Computed values

crystal; space group; system; method; remark; result
tungsten molybdenum nitride (W2MoN3); Imm2; +2.4% biaxial strain in the (001) plane; r²SCAN; -; volume 11 Å³/atom
CdZnGa4O8; F-43m; +2.4% uniaxial strain along [110]; SCAN; doubtful; hole mass (harmonic mean over directions) 1.043 m_e
low cristobalite (silicon(IV) oxide); -; -; PBE; -; energy relative to the C2221 structure -0.99 meV/atom
MgGeN2; R3m; -; WC; -; lowest optical phonon at the zone centre (negative if imaginary) 146.4 cm⁻¹
anti-CdCl2-type cesium monoxide; R-3m; -1.5% biaxial strain in the (0001) plane; r²SCAN; -; mean electron effective mass 0.39 m_e
moly disilicide (MoSi2); P6222; on the lattice of TaSi2; optB86b-vdW; doubtful: the gap is so narrow that the bands may be crossed or inverted; calculated band gap 0.1 eV
PtHg2; P4/mmm; -1.5% uniaxial strain along [110]; PET-MAD-S 1.6 (machine-learned potential); -; lowest optical phonon at the zone centre (negative if imaginary) 51.74 cm⁻¹
B20 CoSi; P213; +2% uniaxial strain along [001], other dimensions held; PBEsol; -; "energy relative to the unstrained cell 4.822 meV/atom; uniaxial stress, positive in tension 7.339 GPa"